Calculated properties

gaseous NbCl4(OiPr) (name: tetrachloro(isopropoxo)niobium) was studied in PBE0-D3(BJ)//ωB97X-D3(BJ) (remark: not checked against measurements), where its vertical ionization energy equals 10.25 eV, its vertical electron affinity equals 1.74 eV, its adiabatic electron affinity equals 2.69 eV and its anion vertical detachment energy equals 2.95 eV.
gaseous WMe6 (name: hexamethyltungsten) was studied in CCSD(T)//ωB97X-D3(BJ) (remark: not checked against measurements), where its vertical ionization energy equals 8.74 eV, its adiabatic ionization energy (the cation is rearranged) equals 6.15 eV, its adiabatic electron affinity equals 1.65 eV and its anion vertical detachment energy equals 1.77 eV.
Within ωB97M-V//ωB97X-D3(BJ), gaseous VH(vinyl)3 (name: hydridotrivinylvanadium) (remark: not checked against measurements) is found to have a vertical ionization energy of 7.16 eV, an adiabatic ionization energy (the cation is rearranged) of 4.10 eV, a vertical electron affinity of 0.71 eV, an adiabatic electron affinity (the anion is rearranged) of 2.13 eV and an anion vertical detachment energy (the anion is rearranged) of 2.64 eV.
Within CCSD(T)//ωB97X-D3(BJ), gaseous Ge(allyl)2 (name: bis(allyl)germanium) (remark: not checked against measurements) is found to have a vertical ionization energy of 8.02 eV, an adiabatic ionization energy of 7.58 eV, an adiabatic electron affinity (the anion is rearranged) of 0.51 eV and an anion vertical detachment energy (the anion is rearranged) of 1.08 eV.
gaseous MgCp(OtBu) (name: (tert-butoxo)(cyclopentadienyl)magnesium) was studied in PBE0-D3(BJ)//ωB97X-D3(BJ) (remark: not checked against measurements), where its vertical ionization energy equals 8.29 eV and its adiabatic ionization energy equals 8.16 eV.
Within r2SCAN-D4//ωB97X-D3(BJ), gaseous YCp2(SH) (name: bis(cyclopentadienyl)(sulfanyl)yttrium) (remark: not checked against measurements) is found to have a vertical ionization energy of 8.07 eV, an adiabatic ionization energy of 7.69 eV, a vertical electron affinity of 0.39 eV, an adiabatic electron affinity of 0.56 eV and an anion vertical detachment energy of 0.61 eV.
Within ωB97M-V//ωB97X-D3(BJ), gaseous W(CO)5(PMe3) (name: pentacarbonyl(trimethylphosphine)tungsten) (remark: not checked against measurements) is found to have a vertical ionization energy of 7.38 eV.
gaseous AsH2(NiPr2) (name: (diisopropylamino)arsine) was studied in r2SCAN-D4//ωB97X-D3(BJ) (remark: not checked against measurements), where its vertical ionization energy equals 7.61 eV.
gaseous Cr(C6H6)(CO)3 (name: (benzene)tricarbonylchromium) was studied in B2GP-PLYP-D3(BJ)//ωB97X-D3(BJ) (remark: not checked against measurements; the double hybrid and the other functionals disagree), where its vertical ionization energy equals 8.15 eV and its adiabatic ionization energy equals 8.03 eV.
gaseous MoCl(NCMe)2 (name: bis(acetonitrile)chloromolybdenum) was studied in r2SCAN-D4//ωB97X-D3(BJ) (remark: not checked against measurements), where its vertical ionization energy equals 7.60 eV, its adiabatic ionization energy (the cation is rearranged) equals 6.91 eV, its vertical electron affinity equals 0.90 eV and its anion vertical detachment energy equals 1.68 eV.
gaseous SeCl(NHtBu) (name: (tert-butylamido)chloroselenium) was studied in B2GP-PLYP-D3(BJ)//ωB97X-D3(BJ) (remark: not checked against measurements), where its vertical ionization energy equals 8.59 eV, its adiabatic electron affinity (the anion is in loosely held pieces) equals 1.86 eV and its anion vertical detachment energy (the anion is in loosely held pieces) equals 4.30 eV.
Within PBE0-D3(BJ)//ωB97X-D3(BJ), gaseous AsH(OiPr)2 (name: diisopropoxyarsine) (remark: not checked against measurements) is found to have a vertical ionization energy of 9.29 eV, an adiabatic ionization energy of 8.40 eV, an adiabatic electron affinity of 0.16 eV and an anion vertical detachment energy of 2.14 eV.
gaseous Cr(CO)4(OH2) (name: aquatetracarbonylchromium) was studied in r2SCAN-D4//ωB97X-D3(BJ) (remark: not checked against measurements; the double hybrid and the other functionals disagree), where its vertical ionization energy equals 7.70 eV and its vertical electron affinity equals 0.98 eV.
gaseous P(NEt2)2(OH) (name: bis(diethylamino)(hydroxy)phosphine) was studied in B2GP-PLYP-D3(BJ)//ωB97X-D3(BJ) (remark: not checked against measurements), where its vertical ionization energy equals 7.30 eV and its adiabatic ionization energy equals 6.89 eV.
gaseous Y(NH2)(OEt)2 (name: amidodiethoxoyttrium) was studied in PBE0-D3(BJ)//ωB97X-D3(BJ) (remark: not checked against measurements), where its vertical ionization energy equals 8.38 eV, its adiabatic ionization energy equals 7.82 eV, its vertical electron affinity equals 0.25 eV, its adiabatic electron affinity equals 0.46 eV and its anion vertical detachment energy equals 0.63 eV.
Within ωB97M-V//ωB97X-D3(BJ), gaseous TiCl4(py) (name: tetrachloro(pyridine)titanium) (remark: not checked against measurements) is found to have a vertical ionization energy of 10.30 eV, an adiabatic ionization energy of 9.38 eV and a vertical electron affinity of 2.26 eV.